Computed values

We ran ωB97X-D3(BJ) on the transition state of the gas-phase oxidative addition Rh(C2H4)2(acac) + SiH2Cl2 → Rh(SiH2Cl)(C2H4)2(acac)Cl (singlet path; acac: acetylacetonate) and found that its magnitude of the imaginary wavenumber is 92 1/cm and its overall charge on the first reactant's atoms by Hirshfeld (stockholder) partitioning is 0.23 e. We ran r²SCAN+rVV10 with HSE06 band edges on a Co-for-Mo substitution (Co_Mo) in alpha-MoTe2 (growth conditions chosen to minimise the dopant's formation energy, chemical potentials of 0 eV (Co) and -0.3 eV (Mo) referenced to the elements) (remark: the defect may not keep this charge in a larger cell; not checked against measurements) and found that its defect formation energy of the +2 charge state for EF at the valence band edge is 1.61 eV.